First-principles data

* CuZnAsSe4 (space group I-4): r2SCAN+rVV10 shear modulus μ 27.1 GPa, Young's modulus 68.6 GPa
* WRe2B (space group Pnma), no spin: r²SCAN shear modulus μ 156 GPa, Young's modulus 411 GPa